CaLaNi2Pt6B2 (Cmmm, #65) | r²SCAN | elastic constant C11 271 GPa | elastic constant C12 105 GPa | elastic constant C13 117 GPa | elastic constant C22 275 GPa | elastic constant C23 120 GPa | elastic constant C33 320 GPa
C16H14INS (P-1, #2) | r2SCAN+rVV10 | principal EFG component Vzz at the N site -5.05 ×10²¹ V/m² | EFG asymmetry parameter η at the N site 0.04 | magnitude of the N quadrupole coupling constant 2.50 MHz | highest NQR transition frequency for N 1.90 MHz | principal EFG component Vzz at the S site 15.9 ×10²¹ V/m² | EFG asymmetry parameter η at the S site 0.49
SrCaSn6 (R-3m, #166) | r²SCAN | magnitude of the Ca quadrupole coupling constant 0.231 MHz | highest NQR transition frequency for Ca 0.050 MHz
CuCo2(AsO4)2 (P-1, #2) | r2SCAN+U | E_f -1.36 eV atom⁻¹
TaMnIr2 (P4/mmm, #123) | r²SCAN | volume dependence of the magnetic moment, ∂ln m/∂ln V 1.34 | bulk modulus B 236 GPa
CaAg2SiS4 (I222, #23) | r²SCAN | energy separation between the two highest valence bands 1.81 eV
Mg5Si3 (P4/ncc, #130) | r²SCAN | average volume per atom 19.3 Å^3/atom
SrLaGaGe (Amm2, #38) | r²SCAN | magnitude of the La quadrupole coupling constant 21.0 MHz | highest NQR transition frequency for La 4.45 MHz | principal EFG component Vzz at the Ga site 6.67 ×10²¹ V/m² | EFG asymmetry parameter η at the Ga site 0.97 | magnitude of the Ga quadrupole coupling constant 27.6 MHz | highest NQR transition frequency for Ga 15.8 MHz
LaCoAl6 (P4/mmm, #123) | r²SCAN | occupation n_3p per Al atom 2.1 | Al 3p-band center vs. EF (occupied states) -3.19 eV
Sc4Rh2Ag (R-3m) | r²SCAN | worst-axis ρ0λ 15.3 ×10⁻¹⁶ Ω m²
C15H9I2N (P-1, #2) | r2SCAN+rVV10 | electron mass 8° off the [1−10] direction 3.5 m0 | electron mass 20° off the [110] direction 7.2 m0 | electron effective mass at 8° from the normal to the ab plane 26 m0
Sr2MgNi3Ge4 (P-4m2, #115) | r²SCAN | position of the reflectivity dip 410 nm | dip reflectivity R_dip 29 %
LaInGeSe4 (P21) | r2SCAN + spin-orbit coupling | valence-band spin splitting 15 meV | linear spin-splitting coefficient for holes 0.18 eV Å | spin-orbit-induced spin splitting in the conduction band 0.00 meV | conduction-band spin-splitting coefficient α 0.08 eV Å
EuNi5 (P6/mmm, #191) | r²SCAN | elastic shear modulus 66.2 GPa | Young's modulus 172 GPa | Poisson ratio 0.30 | density 9.02 g/cm^3 | bulk modulus B 141 GPa | universal anisotropy index A^U 0.25; vs experiment: density = 8.96 g/cm³ (CaCu5 type, X-ray density from lattice constants)
Y6SnS5 (C2/m, #12) | r²SCAN | worst-axis ρ0λ 22.6 ×10⁻¹⁶ Ω m²
Sc2ZnSn (P4/mmm, #123) | r²SCAN | imaginary dielectric function ε2 (interband only) at 3 eV 15 | imaginary dielectric function ε2 (interband only) at 5 eV 11